First-principles data

LDA run on molybdomenite (lead selenite), (001)-oriented surface, thickness t = 12.8 Å finished: electron affinity = 2.97 eV
PBE run on Y3AlN4 [R-3m], (11-20) surface, 8.3 Å film finished: electron affinity = 2.38 eV
PBE+D3(BJ) run on ZrSnS2Se2 [Pm], atomically thin sheet, 2 ML finished: cleavage energy = 0.37 J/m²
PBEsol run on CuBiOTe [P4/nmm], (100) surface, 4.0 Å film finished: mean distance to the nearest neighbour = 2.263 Å, distance between the film's outermost nuclei = 2.443 Å, shortest distance between two atoms = 2.107 Å
PBEsol run on B19 TiPt [Pmma], (001) surface, 14.5 Å film finished: surface energy = 1.98 J/m²
PET-OMat-S (machine-learned potential) run on Ga2Al4P3Sb3 [Pm] finished: transverse speed of sound in a polycrystal = 2.939 km/s, elastic Debye temperature = 331.6 K
PET-OMAD-S+D3(BJ) (machine-learned potential) run on Se2S7 [P1] (remark: doubtful: the cell and its end members may not have kept one structure) finished: energy of mixing from Se and S in the P3221 structure = 19.49 meV/atom
LDA run on WSTe [R3m], atomically thin sheet, 2 ML (remark: doubtful: the gap is so narrow that the bands may be crossed or inverted) finished: calculated smallest direct gap = 0.400 eV
PBEsol run on V2CP MAX phase, (11-20)-oriented surface, thickness t = 4.6 Å finished: work function = 4.47 eV
r²SCAN run on titanium oxybromide, Pt dopant on a Ti site in a sheet, 12.5% Pt-doped finished: height between the outermost atoms = 5.725 Å, mean distance from the doped site to its 4 nearest neighbours = 2.717 Å, change in area per atom = -0.464 %
PBE run on L21 LuCu2In, (110)-oriented surface, thickness t = 4.6 Å finished: density of states within about 0.2 eV of the Fermi level = 0.582 states/eV per atom
PBEsol run on ScSe, (110) film, about 12 Å thick, with S for the outermost Se finished: density of states within about 0.2 eV of the Fermi level = 0.562 states/eV per atom
LDA run on AgInSSe [R3m], (11-20)-oriented surface, thickness t = 3.8 Å finished: ionization energy = 6.24 eV
PBEsol run on fluorite-type PtGa2 (remark: doubtful) finished: density of states within about 0.4 eV of the Fermi level = 0.436 states/eV per atom
PBE+D3(BJ) run on HfZr3P4I4 [P3m1] (remark: doubtful) finished: electron effective mass = 0.61 electron masses
PBEsol run on Ni3Sn [P63/mmc], Pb dopant on a Sn site, substitution level 1/6 finished: density of states within about 0.4 eV of the Fermi level = 0.761 states/eV per atom
PBEsol run on CoNi3Si8 [Cmmm], As dopant on a Si site (next to 2 Co, 2 Ni and 6 Si), substitution level 1/16 finished: substitution energy = 1.13 eV
r2SCAN+D3(BJ) run on Bi2Sb2S3Te3 [Cm], sheet, 1 layer (remark: doubtful) finished: ionization energy = 6.15 eV
PBE run on Na3SbSeS3 [R3m] (remark: doubtful) finished: electron effective mass = 0.79 electron masses
PBEsol run on bismuth [Im-3m] finished: bulk modulus = 60 GPa; vs measured: Bi (R-3m): bulk modulus = 31.3 GPa (293 K)
r2SCAN+D3(BJ) run on WMoS3Se [P3m1], neutral S antisite on the Se site, vs. pure elements, 24 atoms/cell finished: formation energy = -0.53 eV
LDA run on MoSSe [P3m1], neutral Se vacancy (site 4 of 4), 36-atom cell, from the pure elements (remark: doubtful: it includes the strain energy of another functional's geometry) finished: formation energy = 2.92 eV
PBE run on Hf2TaNbC4 [P2/m], neutral vacant C site (next to 3 Hf, 1 Nb and 2 Ta), 32-atom supercell finished: density of states within about 0.4 eV of the Fermi level = 0.288 states/eV per atom
PBE run on NbMoCo4 [F-43m] (remark: doubtful: it includes the strain energy of another functional's geometry) finished: formation energy = -0.03 eV per atom